Computed values

We ran GGA-PBEsol on a (10-10) slab of hexagonal Ge2 La1 Mn3 in P63/mmc (7.0-Å-thick slab) (remark: doubtful) and found that its density of states within about 0.2 eV of the Fermi level is 0.715 states/eV per atom, its spin polarisation near the Fermi level is -1.62 % and its largest spin moment on one atom is 1.973 μB.